Calculated properties

clean MgO(100), surface Mg atom (bonded to 5 O, and to Cl of the adsorbate; 0.1 Å above the adsorbate-free surface's top heavy atom; one of 4 alike) beside intact adsorbed TiCl4, areal coverage of 0.71 per square nanometer by r²SCAN on r²SCAN+rVV10 geometries (remark: a bond of the surface opens) => Bader charge of Mg (ground state) 1.68 e, Bader charge of Mg (with the core hole, counting its charge) 2.26 e
β-Si3N4(0001) with 6.0 NH2 and 6.0 NH per nm², Mg atom (in C5H5Mg; bonded to 2 C, and to 3 N of the surface) of the adsorbed product of the step N-H* + MgCp2 → N-Mg(C5H5)* + CpH, coverage 0.67 per nm² by r²SCAN on r²SCAN+rVV10 geometries (remark: the product may have lower forms) => Bader charge of Mg (ground state) 1.65 e, Bader charge of Mg (with the core hole, counting its charge) 2.05 e, adsorbate's gain of Bader electrons with the core hole (which overstates the charge transfer) 0.32
bare Rh(111), Mg atom (in C5H5Mg; bonded to 5 C, and to 3 Rh of the surface) of reacted MgCp2 (split into C5H5Mg (on Rh) and C5H5 (on Rh)), coverage 1.01 per nm² by r²SCAN on r²SCAN+rVV10 geometries (remark: other products may be lower) => Bader charge of Mg (ground state) 1.55 e, Bader charge of Mg (with the core hole, counting its charge) 1.46 e, adsorbate's gain of Bader electrons with the core hole (which overstates the charge transfer) 1.04
W in Im-3m, Mg on W's site at the top of the slip by 1/2[11-1] on (112) by r²SCAN => Bader charge of Mg (on the site nearest the fault plane) 1.56 e, distance from Mg to its nearest atom (on the site nearest the fault plane) 2.729 Å, Bader charge of Mg (far from the fault) 1.59 e, distance from Mg to its nearest atom (far from the fault) 2.784 Å, relaxation volume (far from the fault) 0.3 Å³